Co4Pt (Pnma) was studied in GGA-PBE, where its formation energy equals -0.04 eV per atom. Within r²SCAN, zincblende CrTe is found to have a density of 4.90 g/cm³, an energy above competing phases of 191 meV/atom, a cohesive energy of 3.09 eV/atom and a states at Fermi level of 0.60 per eV per atom. NaB₂F₇ (#9) was studied in GGA-PBE, where its calculated band gap equals 7.87 eV. CsMnCr(CN)6 (F-43m) was studied in r²SCAN, where its calculated least direct gap equals 1.21 eV. CaCdSn (P-62m) was studied in r²SCAN+rVV10, where its formation energy equals -0.60 eV per atom. PdZrF₆ (palladium zirconium fluoride) (#148) (compare: mixture) was studied in RPBE, where its volume in RPBE equals 19.35 Å³ per atom, its formation energy in RPBE equals -2.679 eV per atom and its largest moment on an atom in RPBE equals 1.43 μB. CrAlSi₂ (chromium aluminum silicide) (#136) was studied in r²SCAN, where its formation energy equals 0.01 eV per atom. BeCO3 (Ama2) was studied in PBE0, where its volume equals 10.2 Å³ per atom.